Simulation summary

formula, symmetry, system, functional, remark, result
wurtzite AlN, P63mc, "As on N's site, charge +2, 2 unpaired electrons, no free-carrier scattering, 1e20 defects/cm³, averaged over directions", HSE06 (partly with r2SCAN force constants) + T-matrix and Boltzmann transport, "the same calculation in r2SCAN missed its lab check on dopants that give free carriers; the defect's scattering is probably a little low; leaves out scattering by the defect's spin or reorientation; rough, as its electronic state depends on the k-points", lattice thermal conductivity at 300 K (with only the defect's force-constant change) 86.6 W/(m K)
wurtzite InN, P6_3mc, "substitutional zinc impurity at the indium site, charge state -1, free-carrier scattering neglected, defect concentration 1 × 10²⁰ cm⁻³, directionally averaged", PBEsol (partly with r2SCAN force constants) + T-matrix and Boltzmann transport, the same calculation in r2SCAN missed its lab check on dopants that give free carriers; the defect's scattering is probably a little low; the host's gap nearly or wholly closes in this functional, lattice thermal conductivity at 300 K (free paths limited by boundaries to 20 nm) 10.9 W/(m K); lattice thermal conductivity at 300 K (free paths limited by boundaries to 100 nm) 27.2 W/(m K); lattice thermal conductivity at 300 K (free paths limited by boundaries to 1000 nm) 55.8 W/(m K)
4H-SiC, -, "substitutional niobium impurity at the silicon site, polytype 4H, cubic (k) Si site, charge state +1, N_def = 1E20 cm^-3, direction-averaged, carrier scattering of phonons omitted", PBEsol (partly with r2SCAN force constants) + T-matrix and Boltzmann transport, "the same calculation in r2SCAN missed its lab check on dopants that give free carriers; the defect's scattering is probably a little low; from a small supercell, whose images affect the defect strongly", lattice thermal conductivity at 300 K (with only the defect's force-constant change) 248 W/(m K)
B3 AlAs, -, "substitutional vanadium impurity at the aluminum site, charge state 0, 2 unpaired spins", PBEsol (partly with r2SCAN force constants) + T-matrix and Boltzmann transport, the same calculation in r2SCAN missed its lab check; leaves out scattering by the defect's spin or reorientation, lattice thermal conductivity at 300 K (1e17 defects/cm³) 70.5 W/(m K); lattice thermal conductivity at 300 K (1e18 defects/cm³) 70.0 W/(m K); lattice thermal conductivity at 300 K (1e19 defects/cm³) 65.6 W/(m K); lattice thermal conductivity at 300 K (1e20 defects/cm³) 44.8 W/(m K); lattice thermal conductivity at 300 K (1e21 defects/cm³) 18.8 W/(m K)
cubic GaAs, -, "interstitial fluorine atom, 1E20 defects/cc, defect charge -1, free-carrier scattering off", PBEsol (partly with r2SCAN force constants) + T-matrix and Boltzmann transport, the same calculation in r2SCAN missed its lab check on dopants that give free carriers; the defect's scattering is probably a little low, "lattice thermal conductivity at 300 K (with only the defect's force-constant change, as if it had no mass) 21.8 W/(m K)"
zinc-blende BP, F-43m, "Be on B's site, charge -1, no free-carrier scattering", PBEsol (partly with r2SCAN force constants) + T-matrix and Boltzmann transport, the same calculation in r2SCAN missed its lab check on dopants that give free carriers, lattice thermal conductivity at 300 K (1e17 defects/cm³) 495 W/(m K); lattice thermal conductivity at 300 K (1e18 defects/cm³) 492 W/(m K); lattice thermal conductivity at 300 K (1e19 defects/cm³) 467 W/(m K); lattice thermal conductivity at 300 K (1e20 defects/cm³) 345 W/(m K); lattice thermal conductivity at 300 K (1e21 defects/cm³) 160 W/(m K)
diamond (C), -, "substitutional silver atom, charge state 0, 3 unpaired spins", HSE06 (partly with r2SCAN force constants) + T-matrix and Boltzmann transport, "the same calculation in r2SCAN missed its lab check; leaves out scattering by the defect's spin or reorientation; rough, as it's largely extrapolated to long waves; from a small supercell, whose images affect the defect strongly", lattice thermal conductivity at 300 K (1e21 defects/cm³) 130 W/(m K)
BN, F-43m, "substitutional carbon impurity at the nitrogen site, 1E20 defects/cc, defect charge -1, free-carrier scattering off", HSE06 (partly with r2SCAN force constants) + T-matrix and Boltzmann transport, the same calculation in r2SCAN missed its lab check on dopants that give free carriers; the defect's scattering is probably a little low, lattice thermal conductivity at 300 K (with only the defect's force-constant change) 885 W/(m K)
ZnInGaO4, R3m, "O vacancy, direction-averaged, ordered crystal model, O site in a 1 Ga/3 In coordination shell, defect charge q = +2, N_def = 1×10^20 cm^-3, phonon-electron scattering omitted", PBEsol (partly with r2SCAN force constants) + T-matrix and Boltzmann transport, "the same calculation in r2SCAN missed its lab check on dopants that give free carriers; the defect's scattering is probably a little low; the real, disordered material conducts heat much less well; a lower structure may have been missed; this charge state may not be the stable one", lattice thermal conductivity at 300 K (free paths limited by boundaries to 20 nm) 4.71 W/(m K); lattice thermal conductivity at 300 K (free paths limited by boundaries to 100 nm) 7.92 W/(m K); lattice thermal conductivity at 300 K (free paths limited by boundaries to 1000 nm) 13.4 W/(m K)
ZB InP, -, "substitutional hafnium impurity at the indium site, 1E20 defects/cc, defect charge +1, free-carrier scattering off", PBEsol (partly with r2SCAN force constants) + T-matrix and Boltzmann transport, the same calculation in r2SCAN missed its lab check on dopants that give free carriers; the defect's scattering is probably a little low, lattice thermal conductivity at 300 K (free paths limited by boundaries to 20 nm) 3.73 W/(m K); lattice thermal conductivity at 300 K (free paths limited by boundaries to 100 nm) 8.01 W/(m K); lattice thermal conductivity at 300 K (free paths limited by boundaries to 1000 nm) 14.9 W/(m K)
beta-Si3N4, P63/m, "Sc on Si's site, charge -1, no free-carrier scattering, averaged over directions", r2SCAN + T-matrix and Boltzmann transport, "this method missed its lab check on dopants that give free carriers; the defect's scattering is probably a little low; rough, as it's largely extrapolated to long waves; this method makes the pure crystal's conductivity far too high", lattice thermal conductivity at 300 K (1e21 defects/cm³) 30.7 W/(m K)
diamond-cubic Ge, -, "interstitial zinc atom, charge q = 0, n_def = 1×10²⁰ cm⁻³", PBEsol (partly with r2SCAN force constants) + T-matrix and Boltzmann transport, "the same calculation in r2SCAN missed its lab check; from a small supercell, whose images affect the defect strongly; the host's gap nearly or wholly closes in this functional; sensitive to a small gap between the defect's levels", "lattice thermal conductivity at 300 K (with only the defect's force-constant change, as if it had no mass) 35.6 W/(m K)"